Calculated properties

compound  system  functional  result
gas-phase oxidative addition Ir(EtCp)(CO) + SiH2Cl2 → IrH(SiHCl2)(EtCp)(CO)  -  ωB97X-D3(BJ)  r(Si···H) in the product (cleaved bond) 2.51 Å; Mayer bond index for the cleaved Si-H bond in the product 0.10; r_Ir–Si (new bond, product geometry) 2.29 Å; Mayer bond index for the Ir-Si bond formed in the product 0.93; r_Ir–H (new bond, product geometry) 1.59 Å; Mayer bond index for the Ir-H bond formed in the product 0.82
the gas-phase ligand exchange RuH(O)F3 + SiH4 → RuH2(O)F2 + SiH3F  -  ωB97X-D3(BJ)  length of the silicon–hydrogen bond that reacts in the second reactant 1.48 Å; Mayer bond order of the second reactant's reacting silicon–hydrogen bond 0.96; Hirshfeld charge of the silicon atom in the second reactant 0.29 e
the first transition state in the aqueous cleavage of the Si-H bond of Si(SiH3)3-H (a cluster model of silicon) by water  4 further explicit waters, in pure water, associative path; at this point: Si-O forms and 2 H transfers  B3LYP-D4/C-PCM  Si–H(leaving group) distance 1.496 Å; absolute value of the imaginary frequency 365 1/cm; incipient Si–O bond length 1.923 Å; bond angle between the attacking and departing groups 89 deg
first transition state in the aqueous cleavage of the Si-H bond of SiH2(SiH3)-H (a cluster model of silicon) by HF2⁻ with NH4⁺  3 further explicit waters, etchant at 1 mol/L, its parts already together, associative path; at this point: Si-F forms and H transfer  B3LYP-D4/C-PCM  Si–H(leaving group) distance 1.488 Å; absolute value of the imaginary frequency 51 1/cm; incipient Si–F bond length 2.002 Å; bond angle between the attacking and departing groups 84 deg
the gas-phase oxidative addition Rh(Me-amd)(CO) + SiH2Cl2 → RhH(Me-amd)(SiHCl2)(CO)  Me-amd: N,N'-dimethylacetamidinate  ωB97X-D3(BJ)  r(Si···H) in the product (cleaved bond) 2.00 Å; Mayer bond index for the cleaved Si-H bond in the product 0.26; r_Rh–Si (new bond, product geometry) 2.22 Å; Mayer bond index for the Rh-Si bond formed in the product 1.04; r_Rh–H (new bond, product geometry) 1.58 Å; Mayer bond index for the Rh-H bond formed in the product 0.70
F + SiH(CH3)3 → HF + Si(CH3)3 (abstraction, gas phase)  -  ωB97X-D3(BJ)  first reactant's reacting Si–H bond length 1.49 Å; first-reactant Mayer bond order for the Si–H bond that undergoes reaction 0.94; net charge on the Si atom in reactant 1 by Hirshfeld partitioning 0.36 e
first intermediate in the aqueous cleavage of the Si-H bond of SiH(NH2)2-H (a cluster model of hydrogen-rich nitride or polysilazane) by HF  3 further explicit waters, etchant at 1 mol/L, associative path; at this point: adduct  B3LYP-D4/C-PCM  Si–H(leaving group) distance 1.482 Å; new Si–F bond length 1.738 Å; ∠(new bond, bond to LG) 93 deg
reactant-side complex (gas-phase oxidative addition, RuCl2(CO)2 + SiH2Cl2 → RuH(SiHCl2)Cl2(CO)2)  in the singlet electronic state  ωB97X-D3(BJ)  Si–H distance (bond broken in the reaction) 1.46 Å; silicon-hydrogen bond order from Mayer analysis for the bond that the reaction breaks 0.95; r(Ru–Si) for the bond made in the reaction 3.64 Å; Mayer bond order of the Ru–Si bond formed in the reaction 0.00; r(Ru–H) for the bond made in the reaction 3.72 Å; Mayer bond order of the Ru–H bond formed in the reaction 0.00
second transition state in the aqueous oxidation of the Si-H bond of Si(OSiH3)(SiH3)2-H (a cluster model of silicon's native oxide) by H2O2 with HCl  3 further explicit waters, etchant at 1 mol/L, its parts already together, multistep oxidation; at this point: H-O forms, Si-H breaks, O-O breaks and H transfer  B3LYP-D4/C-PCM  Si–H(leaving group) distance 1.579 Å; absolute value of the imaginary frequency 523 1/cm
the intermediate in the aqueous oxidation of the Si-H bond of Si-H at a corner of a ten-atom cage cut from silicon and capped with H, as on a (111) face (a cluster model of silicon) by H2O2 with F⁻  3 further explicit waters, etchant at 1 mol/L, its parts already together, multistep oxidation; at this point: adduct  B3LYP-D4/C-PCM  Si–H(leaving group) distance 1.497 Å; new Si–O bond length 1.869 Å; ∠(new bond, bond to LG) 91 deg
second transition state in the aqueous oxidation of the Si-H bond of Si(SiH3)3-H (a cluster model of silicon) by HO2⁻  2 further explicit waters, etchant at 1 mol/L, multistep oxidation; at this point: H-O forms, Si-H breaks, O-O breaks and H transfer  B3LYP-D4/C-PCM  Si–H(leaving group) distance 1.600 Å; absolute value of the imaginary frequency 694 1/cm
the second transition state in the aqueous oxidation of the Si-H bond of SiH(SiH3)(OH)-H (a cluster model of silicon) by HO2⁻  3 further explicit waters, etchant at 1 mol/L, multistep oxidation; at this point: H-O forms, Si-H breaks, O-O breaks and H transfer  B3LYP-D4/C-PCM  Si–H(leaving group) distance 1.629 Å; absolute value of the imaginary frequency 639 1/cm
the second transition state in the aqueous oxidation of the Si-H bond of Si(OSiH3)2(SiH3)-H (a cluster model of silicon's native oxide) by peracetic acid with HF  3 further explicit waters, etchant at 1 mol/L, its parts already together, multistep oxidation; at this point: H-O forms, Si-H breaks, O-O breaks and 2 H transfers  B3LYP-D4/C-PCM  Si–H(leaving group) distance 1.585 Å; absolute value of the imaginary frequency 487 1/cm
intermediate in the aqueous cleavage of the Si-H bond of Si(SiH3)3-H (a cluster model of silicon) by HF2⁻  4 further explicit waters, etchant at 1 mol/L, associative path; at this point: adduct  B3LYP-D4/C-PCM  Si–H(leaving group) distance 1.492 Å; new Si–F bond length 1.920 Å; ∠(new bond, bond to LG) 86 deg